DFT results

crystal, symmetry, system, functional, result
AlAs2Na3, Ibam, -, r2SCAN + spin-orbit coupling, "undoped conductivity over relaxation time (a, 900 K) 0.0010 ×10¹⁸ per Ω m s; undoped conductivity over relaxation time (b, 900 K) 0.00073 ×10¹⁸ per Ω m s; undoped conductivity over relaxation time (c, 900 K) 0.0015 ×10¹⁸ per Ω m s"
gamma-trisilicon tetranitride, -, electrons in the conduction band, HSE06 + spin-orbit coupling, Seebeck coefficient at 600 K (doping 1e+18 per cm³) -556 μV/K; Seebeck coefficient at 600 K (doping 1e+19 per cm³) -360 μV/K; Seebeck coefficient at 600 K (doping 1e+20 per cm³) -174 μV/K; Seebeck coefficient at 600 K (doping 1e+21 per cm³) -51 μV/K
Ca3Ni7B2, R-3m, -, r²SCAN, "rms displacement at 298 K (Ca, c) 0.085 Å; rms displacement at 298 K (Ca, perpendicular to c) 0.090 Å; rms displacement at 298 K (Ni, c) 0.074 Å; rms displacement at 298 K (Ni, perpendicular to c) 0.074 Å; rms displacement at 298 K (B, c) 0.078 Å; rms displacement at 298 K (B, perpendicular to c) 0.080 Å"
Ta3Sn, Pm-3n, Ta 4f7/2 core level, HSE06, binding energy from the Fermi level 21.78 eV
Fe3O8RhZn2, R-3m, at T = 300 K, r2SCAN+U, cubic forces at classical thermal displacements percent of harmonic 16; four phonon percent of heat carrying phonons scattering 5; tunnelling percent of conductivity 2
CaCoN, P4_2/mmc, -, r²SCAN, formation energy -0.71 eV/atom
BaMgPSbSr, Cmc2_1, -, r2SCAN+rVV10, isochoric specific heat at 298 K 0.295 J/(g K)
Ba3O9Sb2Sr, P-1, -, r²SCAN, energy above hull 0.0 meV/atom; cohesive energy 5.11 eV/atom; density 5.99 g/cm³; formation energy with spin-orbit coupling -2.535 eV/atom